- isolated neutral F–Ir diatomic system, most stable electronic state found, E = 0 for the dissociated atoms: scalar-relativistic ωB97M-V (remark: not checked against measurements) interaction energy (0.5 Å apart) 1022.8 eV, interaction energy (0.6 Å apart) 551.0 eV, interaction energy (0.7 Å apart) 305.6 eV
- host O atom near the interface of a-HfO₂ on a-In₃GaZn₂O₈, 2.1 Å into the amorphous HfO2 from interface 2, total charge +1, reaction: O-H → H on another O, sought towards the channel's middle: HSE06 (remark: one path at one site in one model; not checked against measurements) reverse barrier 0.49 eV